Simulation summary

formula & space group & case & theory & remark & result \\
\hline
zinc-blende AlAs & F$\bar{4}$3m & $\mathrm{Zn_{i}}$ center, charge +2 & DFT (r2SCAN) & - & Zn-As bond length (4 nearest As atoms) 2.49 Å; Zn–As bond-stretching force constant (4 nearest As neighbours) 3.5 eV/Å²; Zn-Al bond length (6 nearest Al atoms) 2.95 Å; Zn–Al bond-stretching force constant (6 nearest Al neighbours) 1.4 eV/Å² \\
zinc-blende InAs & F$\bar{4}$3m & $\mathrm{Zn_{In}}$ center, charge -1 & DFT-PBEsol & its small supercell probably lowers the symmetry & Zn-As bond length (4 nearest As atoms) 2.48 Å \\